With GGA-PBEsol, we obtain for MgAgInS3 (space group Cm) an electron effective mass m* of 0.15 mₑ.

With HISS, we obtain for the CaAg4ZnGa2 (10-10) surface (space group R-3m) (6.4-Å-thick slab) (remark: doubtful: it includes the strain energy of another functional's geometry) a surface formation energy of 0.79 J/m^2.

With r2SCAN+rVV10, we obtain for Ba3Sr3Ca8 (space group P-1) an electronic DOS in a window of about ±0.4 eV centered on the Fermi energy of 1.254 states/eV per atom.

Calculations on the V3Rh7 (100) surface (space group C2/m) (13.3-Å-thick slab) with r²SCAN yield an average distance from each atom to its closest neighbor of 2.524 Å, a distance between the top and bottom atomic planes of the slab of 11.82 Å and a minimum atomic pair distance r_min of 2.383 Å.

With PET-OMat-S (machine-learned potential), we obtain for Re substituting for Ni in L12 Ni3Fe (space group Pm-3m) (1 in 24) an energy of substitution of 0.83 eV.

Calculations on a substitutional Sn impurity at the Zr site (Sn_{Zr}) (site 1 of 4) in HfZr4TiN6 (space group P3m1) (1/16 substitution) with HSE yield an electronic DOS in a window of about ±0.4 eV centered on the Fermi energy of 0.289 states/eV per atom.

With GGA-PBEsol, we obtain for a neutral N-on-Ga antisite (N_{Ga}) (site 1 of 6) in Ga6N5Sb (space group Pm) (24-atom supercell) an electronic DOS in a window of about ±0.4 eV centered on the Fermi energy of 0.148 states/eV per atom.

With GGA-PBEsol, we obtain for the NaReF6 (001) surface (space group Fm-3m) (12.6-Å-thick slab) a surface formation energy of 0.09 J/m^2.

Calculations on a substitutional Co impurity at the Rh site (Co_{Rh}) in Mg3Rh2PdIn3 (space group P-62m) (1/6 substitution) with r2SCAN+rVV10 yield an electronic DOS in a window of about ±0.4 eV centered on the Fermi energy of 0.432 states/eV per atom, a spin polarization near the Fermi level of -3.75 %, a net spin magnetization integrated over the cell of 1.109 μB and a largest single-site spin moment (m_max) of 1.415 μB.

With r2SCAN+D3(BJ)-ATM+SOC, we obtain for the Th2Pd2In (100) surface (space group P4/mbm) (3.9-Å-thick slab) a WF of 3.25 eV.

Calculations on Pt5S3Se5Te2 (space group P3m1) with r2SCAN+rVV10 yield an electronic DOS in a window of about ±0.4 eV centered on the Fermi energy of 0.231 states/eV per atom.

With HSE03, we obtain for the FrLiHgSe2 (100) surface (space group I-4m2) (8.8-Å-thick slab) an electron affinity (EA) of 3.28 eV.

With GGA-PBEsol, we obtain for the TlIO4 (100) surface (space group I41/a) (8.8-Å-thick slab) a calculated smallest direct gap of 1.610 eV.

With r²SCAN, we obtain for the FeIr2 (100) surface (space group C2/m) (9.3-Å-thick slab) (remark: not the ground state) a WF of 5.02 eV.

With r²SCAN, we obtain for the spinel MnO2 (001) surface (4.0-Å-thick slab) (remark: not the ground state) a largest single-site spin moment (m_max) of 2.567 μB.

With r2SCAN+rVV10+SOC, we obtain for HfPb5O8 (space group Cccm) (dopants close together) (remark: doubtful: it includes the strain energy of another functional's geometry) a pair association energy (negative favors association) of -0.426 eV.

With HSE12, we obtain for the SrGaAlSe4 (101) surface (space group P4/nbm) (4.8-Å-thick slab) a calculated VBM–CBM gap of 3.58 eV.

With HSE, we obtain for a neutral Ni-on-P antisite (Ni_{P}) in Ba2NiP (space group R3m) (28-atom supercell, referenced to the pure elements) (remark: doubtful: it includes the strain energy of another functional's geometry) an E_f of 3.00 eV.

With r²SCAN, we obtain for AgAlSiSe4 (space group I-4) an electron effective mass m* of 0.23 mₑ.

Calculations on the AcGaF6 (11-20) surface (space group R-3m) (3.6-Å-thick slab) with GGA-PBEsol yield an electron affinity (EA) of 2.91 eV.

With HSE, we obtain for a substitutional Ag impurity at the Pd site (Ag_{Pd}) (next to 8 Pd and 4 Te) in Pd5Au2Te (space group C2/m) (1/20 substitution) an energy of substitution of 0.15 eV.

With MACE-MPA-0 (machine-learned potential), we obtain for a neutral Mg-on-Cu antisite (Mg_{Cu}) in stannite-type MgCu2SnSe4 (32-atom supercell, referenced to the pure elements) an E_f of -1.64 eV.

With r²SCAN, we obtain for a substitutional Zn impurity at the Nb site (Zn_{Nb}) in D022 NbPd3 (1/9 substitution) an energy of substitution of 0.32 eV.

Calculations on Cd6Se5Te (space group P31m) with GGA-PBEsol yield a formation energy from the elements of -0.53 eV per atom.